1. amorphous InGaZnO_x (In/Ga/Zn molar ratio 3/1/1), Zn atom (neighbours O at 1.91, 1.93 and 1.94 Å; nearest metal Zn at 3.14 Å; 2.66 Å from the defect) at an O vacancy (charge +2; the missing O was bonded to 3 In and 1 Zn; nearest metals In at 2.2 Å, In at 2.4 Å, Zn at 2.7 Å, In at 2.7 Å and Zn at 2.9 Å): r2SCAN ΔSCF (remark: not checked against measurements; a learned potential made the glass; without the cell's charged background, about 0.2 eV higher per unit of positive charge) Zn 2p core-level shift (CLS) from the mean Zn binding energy in the pristine film 0.70 eV
2. isolated Nb adatom on Rh(110): transition-state theory on RPBE with PBEsol's prefactor (remark: the same calculation in r2SCAN+rVV10 missed its lab check on barriers; the adatom is metastable, as it's lower once it enters or rearranges the surface) surface-diffusion hop rate per path, second-lowest-barrier direction, 25 °C 3e-16 s⁻¹, surface-diffusion hop rate per path, second-lowest-barrier direction, 100 °C 1.1e-10 s⁻¹, surface-diffusion hop rate per path, second-lowest-barrier direction, 250 °C 0.00023 s⁻¹, surface-diffusion hop rate per path, second-lowest-barrier direction, 400 °C 0.74 s⁻¹
3. the transition state for diffusion of P into the Nb(110) surface, 1.6 P atoms/nm², between its most stable site on the surface and that 2.15 to 4.3 Å deep: rev-vdW-DF2 maximum host-atom displacement 0.68 Å, host strain energy E_strain 3.45 eV
4. amorphous InGaZnO_x (In/Ga/Zn molar ratio 1/1/4), nearest metal to an H on metal at an O vacancy holding one H (charge -1; with two electrons trapped on metals): r2SCAN ΔSCF (remark: not checked against measurements; a learned potential made the glass; without the cell's charged background, about 0.2 eV higher per unit of positive charge; most sites may ionize in a larger cell; some sites include a lasting rearrangement of the glass; most sites are probably less stable than at charge +1) mean shift in Ga 2p core-electron binding energy (ΔCEBE) across 5 sites where the atom is gallium, measured from that element's average in the defect-free film 0.05 eV, lower end of the range of Ga 2p binding-energy shifts ΔE_b at 5 Ga sites (zero at the Ga mean of the film without defects) -0.24 eV, highest gallium 2p binding-energy shift among the 5 sites occupied by gallium, with that element's mean in the defect-free film taken as zero 0.25 eV, mean shift in Zn 2p core-electron binding energy (ΔCEBE) across 16 sites where the atom is zinc, measured from that element's average in the defect-free film 0.18 eV, lower end of the range of Zn 2p binding-energy shifts ΔE_b at 16 Zn sites (zero at the Zn mean of the film without defects) -0.47 eV, highest zinc 2p binding-energy shift among the 16 sites occupied by zinc, with that element's mean in the defect-free film taken as zero 0.61 eV
5. Cu₆Sn₅ (C2/c), η′-phase structure, axes b < c < a, β = 98°, in shear on (110) along [1-10], other stresses relaxed: r²SCAN shear stress based on instantaneous area at a shear strain γ of 1.4% 0.64 GPa, shear stress based on instantaneous area at a shear strain γ of 3.5% 1.58 GPa, shear stress based on instantaneous area at a shear strain γ of 7% 2.99 GPa, shear stress based on instantaneous area at a shear strain γ of 10.5% 4.14 GPa, shear stress based on instantaneous area at a shear strain γ of 14% 5.08 GPa, shear stress based on instantaneous area at a shear strain γ of 17.5% 5.52 GPa
6. MgZnO₂ (Pmc21) with 12.5% of the Mg sites occupied by Ge (2.6×10²¹ cm⁻³), chemically ordered alloy, periodic neutral impurities, r2SCAN lattice of the undoped host: r²SCAN (remark: not checked against measurements; the host is distorted throughout the cell) ⟨Δa/a⟩ expected on full cell relaxation 0.396 %, linear strain along a after variable-cell relaxation -0.680 %, linear strain along b after variable-cell relaxation -0.250 %, (c − c₀)/c₀ expected on cell optimisation 2.119 %, relative change in lattice parameter per unit dopant concentration 1.50 Å^3, calculated energy gap change attributable purely to doping-induced lattice strain -0.076 eV
7. ZnSe (F-43m), Se vacancy in the core of a perfect screw dislocation, Burgers vector 1/2⟨110⟩, line along ⟨110⟩, lowest-energy core found, one defect per 16.0 Å of dislocation line: HSE06 on r2SCAN geometries (remark: not checked against measurements) equilibrium charge state q at the dislocation core for E_F = E_VBM + E_g/2 2 e, ground-state charge of the defect in bulk material away from the dislocation, E_F at the middle of the band gap 2 e, (+2/0) transition level above the bulk valence band maximum for the defect at the dislocation core 1.34 eV, bulk defect level (+2/0) above E_v 1.40 eV
8. reaction Ru(cymene)(chd)* → Ru(chd)* + cymene* on Ru(10-15) precovered with 0.6 cymene per nm², 1.69 nm² cell, chd: 1,3-cyclohexadiene, cymene: p-cymene: optB88-vdW//rev-vdW-DF2 (remark: the same calculation in rev-vdW-DF2 missed its lab check on clean surfaces' barriers; an adsorbate's ring lies on the surface, and has nearly left its metal; it may split as it lands; the barrier may be far too high, as the path may not begin at the reactant's lowest pose; the search may have missed a lower arrangement of the layer) activation energy (E_a) relative to the adsorbed reactant state 0.72 eV
9. ordered Hf₀.₅Zr₀.₅O₂ (Pc), complex formed by a substitutional Al impurity at the Hf site and a substitutional N impurity at the O site, polar orthorhombic phase, Hf and Zr in alternate (001) planes, charge +1, spin 1/2, on the O site with 2 Hf and 1 Zr at a mean 2.11 Å, about C1 symmetry, nucleus: Zr with 7 O at 2.04 to 2.30 Å, 3.08 Å from the atom with the most spin: DD-PBE0 on HSE06 geometries (remark: the isotropic part lacks core polarization) anisotropic component (A∥ − A_iso)/2 of the ⁹¹Zr hyperfine tensor -2.51 MHz
10. Ti₂N (P4₂/mnm), Cl interstitial, ground-state site, Cl source gas: Cl₂: RPBE on rescaled r2SCAN geometries (remark: not checked against measurements; the lowest interstitial has a host atom off its site, which may take a high barrier to reach; in the undisturbed crystal it would dissolve less, bind to vacancies more strongly and perhaps move faster) solution energy E_sol excluding zero-point energy 2.12 eV, dissolution energy with r2SCAN zero-point correction 2.18 eV
11. adsorbed MoO₂Cl₂ on Si-terminated Mo₃Si(110) carrying 7.4 pre-adsorbed Cl per nm², cell cross-section 1.35 nm^2: r2SCAN+rVV10//rev-vdW-DF2 (remark: the same calculation in rev-vdW-DF2 missed its lab check on clean surfaces; the layer rearranges into a higher form than its reference, and a lower one may exist) surface binding energy of the adsorbate, E_b (negative if bound) -1.28 eV
12. HfO₂/SiO₂/Si(110), O atom (bonded to 2 Si at 1.68 to 1.75 Å and 1 Hf at 2.20 Å; 4.4 Å from the defect's centre; 1.9 Å into the amorphous SiO2 from the SiO2/HfO2 interface nearest the channel's upper face) at an O vacancy (charge +2; 0.6 Å into the amorphous SiO2 from the SiO2/HfO2 interface nearest the channel's upper face) in a stack: r2SCAN ΔSCF on HSE06 geometries (remark: atoms' shifts narrowly missed their lab check; one small model of the interface; includes a wider rearrangement of the stack; a final state kept from drawing electrons into an empty level) O 1s binding energy shift with respect to the average peak position within the amorphous SiO₂ on top of the channel without the defect 1.72 eV
13. bare Si(100), with buckled dimers (p(2×2)), N atom (bonded to 2 C and Hf, and to Si of the surface; one of 2 alike) of intact adsorbed HfCp(NMe2)3, coverage 0.85 per nm²: r2SCAN ΔSCF on r2SCAN+rVV10 geometries (remark: not checked against measurements; partly dissociated, with a bond stretched by over 18%) N 1s core-level shift (CLS) vs. N bonded to 2 C and Hf in gas-phase CpHf(NMe2)3, averaged over 3 such atoms 1.70 eV, ΔE_IS(N 1s) relative to N bonded to 2 C and Hf in gaseous HfCp(NMe2)3, averaged over 3 such atoms 3.36 eV, screening contribution to the N 1s binding-energy shift relative to N bonded to 2 C and Hf in cyclopentadienyltris(dimethylamido)hafnium vapour, averaged over 3 such atoms -1.66 eV
14. As dangling bond (backed by two Ga) with added F near the interface of Al2O3 on As-terminated GaAs(001), 0.7 Å inside the GaAs from interface 1, where its top As-terminated (001) surface meets Al₂O₃: r²SCAN (remark: one site in one model; the site was built around H, so may be tight; a lower structure may be missing; the passivant doesn't stay bonded at the defect; the defect moves or rebonds away from this site; not checked against measurements) fluorine binding energy relative to the interstitial 8.9 Å inside GaAs, with the Fermi level at the valence band maximum of GaAs (positive if bound) 2.58 eV, binding energy (bound if positive) versus interstitial F at a depth of 8.9 Å in GaAs, Fermi energy at mid-gap of GaAs 2.58 eV, F trapping energy relative to the F interstitial 8.9 Å into GaAs (positive = bound), E_F = E_C of GaAs 2.08 eV
15. amorphous In-Ga-Zn oxide (In:Ga:Zn = 3:1:2), O vacancy with one H 2.2 Å away (charge 0; as H on metal; the missing O was bonded to 2 In and 1 Ga; the metals nearest to the vacant site are Ga at 1.7 Å, In at 2.0 Å, In at 2.4 Å, Ga at 3.4 Å and Zn at 3.5 Å): LAK on r2SCAN geometries (remark: not checked against measurements; a learned potential made the glass; this form is never the stable one in HSE06) standard deviation σ of the entire In, Ga and H hyperfine pattern in ESR 100.8 mT, standard deviation of the complete electron paramagnetic resonance line shape from hyperfine coupling to all indium, gallium and hydrogen nuclei but the single largest contributor 33.3 mT, spin PR (fraction of the ~170-atom supercell) 0.038
16. SiO₂/Si₀.₇₅Ge₀.₂₅(001) system with the in-plane lattice parameter fixed to that of Si, Si atom (bonded to 3 Si at 2.32 to 2.36 Å and 1 Ge at 2.40 Å; 3.9 Å from the defect's centre; 6.3 Å into the Si0.75Ge0.25 from the interface) at a Ge vacancy (charge 0; 6.3 Å into the Si0.75Ge0.25 from the interface) in a stack: HSE06 ΔSCF (remark: atoms' shifts narrowly missed their lab check; one small model of the interface; the alloy is an ordered stand-in; the frozen core made Si's shifts 12% too large in test molecules) Si 2p XPS peak shift towards higher binding energy from the mean peak position inside defect-free Si₀.₇₅Ge₀.₂₅ -0.25 eV
17. a-SiO₂ slab with a surface OH concentration of 4.1 per nm², reaction O-H* + O-In(OH)2* → (O)2In(OH)* + H2O (condensation; following O-H* + InMe3 → O-InMe2* + CH4 and then O-InMe2* + H2O → O-InMe(OH)* + CH4 and then O-InMe(OH)* + H2O → O-In(OH)2* + CH4; the grafted In is bonded to one O and one OH of the surface), slab area 1.45 nm² per cell: RPBE//r2SCAN+rVV10 (remark: not checked against measurements; one patch of a glass that a learned potential made) energy barrier 0.21 eV, reverse activation energy relative to the adsorbed products 0.14 eV, overall barrier for reaction and desorption, taken as the largest uphill energy difference from any earlier to any later state 0.80 eV
18. Fe on W's site beside O on Se's site in free-standing monolayer 2H-WSe₂: dielectric-dependent range-separated hybrid r2SCAN (remark: such values missed their lab check) transition level ε(+/0) measured from the VBM 0.43 eV, transition level ε(+/0) measured down from the CBM 2.15 eV, vacuum-referenced (+1/0) charge transition level -5.34 eV, transition level ε(0/−) measured from the VBM 1.40 eV, transition level ε(0/−) measured down from the CBM 1.18 eV, vacuum-referenced (0/-1) charge transition level -4.37 eV
19. 4-atom Zn cluster on the bare TiN(100) surface, most stable structure located, not reacted with the substrate: GGA-PBEsol (remark: the same calculation in r2SCAN+rVV10 missed its lab check) binding energy per atom relative to isolated adatoms (positive = bound) 0.52 eV, dissociation energy for loss of one atom as an isolated adatom 1.03 eV, formation energy per atom with respect to bulk metal 0.75 eV, E_b = (E_slab + n E_atom − E_cluster/slab)/n 0.83 eV, splitting energy into 2-atom + 2-atom adsorbed clusters 1.31 eV
20. SiCl₄* → SiCl₃* + Cl* on Ni-precovered, Si-terminated NiSi₂(111) (15.6 Ni/nm²), cell cross-section 1.15 nm^2: harmonic transition-state theory on optB88-vdW//rev-vdW-DF2 (remark: the same calculation in rev-vdW-DF2 missed its lab check on clean surfaces' barriers; DFT didn't follow the whole path) log10 k_fwd (s⁻¹) at 200 °C 10.2, log10 k_fwd (s⁻¹) at 300 °C 10.7, log10 k_fwd (s⁻¹) at 400 °C 11.0, lg(k_rev/s⁻¹) at 300 °C, site-normalised, unit coverages 1.7, log₁₀ of the surface reaction probability per collision from the gas phase at 300 °C 0.0
21. metal–ferroelectric–metal stack (P4mm PbZr₀.₅Ti₀.₅O₃ (001) film, TiC (001) electrodes, short-circuited), 16 cation planes thick, ending in (Zr,Ti)O2 below and PbO above, ordered alloy, rock-salt TiC strained to fit the film, abrupt single-domain model, at the bottom electrode: TASK on r2SCAN+rVV10 geometries (remark: the same calculation in r2SCAN+rVV10 missed its lab check; the electrode is strained by up to 7.7%; carriers spilled into the film in r2SCAN+rVV10, so barriers and fields reflect a pinned band edge, not the interface; includes any change in the interface's bonding) n-type SBH difference between polarization states (away from minus toward the electrode) 1.20 eV
22. the gas-phase dissociative electron attachment e⁻ + ZnMe(OAc) → ZnMe⁻ + OAc: CCSD(T)//ωB97X-D3(BJ) (remark: not checked against measurements) reaction threshold energy from thermochemistry at 0 K 3.94 eV
23. pristine MgO (100) facet, C atom (bonded to 3 H and C; one of 2 alike) of intact adsorbed iPrOH, adsorbate coverage of 0.71 per nm²: r2SCAN ΔSCF on r2SCAN+rVV10 geometries (remark: not checked against measurements) C 1s CLS referenced to C bonded to 3 H and C in the free iPrOH molecule, mean of 2 such atoms -0.83 eV, initial-state part of the C 1s shift (relative to C bonded to 3 H and C in gaseous iPrOH, a mean over 2 such atoms) 0.09 eV, final-state (screening) part of the C 1s shift (relative to C bonded to 3 H and C in gaseous iPrOH, a mean over 2 such atoms) -0.92 eV
24. NH₃-mediated water attack that cleaves the Si–C bond of Si(OH)₂F-CH₃ (a molecular model of a low-κ organosilicate) in aqueous solution, associative pathway, 3 additional explicit waters, etchant concentration 1 mol/L: DLPNO-CCSD(T)/CBS//B3LYP-D4 plus ωB97M-V/SMD solvation (remark: this method missed its lab check; the change with temperature is unreliable) log10 of the Eyring rate constant per bond (s⁻¹) at 80 °C and 1 M etchant -12.6